{"formula": "rhenium (Re)", "sg": "P6_3/mmc, hexagonal", "xc": "PBEsol on rescaled r2SCAN geometries", "remark": "not checked against measurements", "bulk ballistic conductance per area at 300 K (along [1-210]) [×10¹⁵ S/m²]": 1.16}
{"formula": "Pt2Al3", "sg": "P-3m1, trigonal", "xc": "PBEsol on rescaled r2SCAN geometries", "remark": "not checked against measurements", "bulk ballistic conductance per area at 300 K (along [11-20]) [×10¹⁵ S/m²]": 0.485}
{"formula": "hafnium nitride (HfN)", "sg": "Fm-3m, cubic", "xc": "RPBE on rescaled r2SCAN geometries", "remark": "not checked against measurements", "bulk ballistic conductance per area at 300 K (along [011]) [×10¹⁵ S/m²]": 1.13}
{"formula": "OsAl", "sg": "Pm-3m, cubic", "xc": "r2SCAN meta-GGA", "remark": "not checked against measurements", "bulk ballistic conductance per area at 300 K (along [010]) [×10¹⁵ S/m²]": 1.26}
{"formula": "TaSi2", "sg": "P6222", "xc": "RPBE on rescaled r2SCAN geometries", "remark": "not checked against measurements", "bulk ballistic conductance per area at 300 K (along [0001]) [×10¹⁵ S/m²]": 0.333}
{"formula": "Pd2Al3", "sg": "P-3m1, trigonal", "xc": "RPBE on rescaled r2SCAN geometries", "remark": "not checked against measurements", "bulk ballistic conductance per area at 300 K (along [11-20]) [×10¹⁵ S/m²]": 0.546}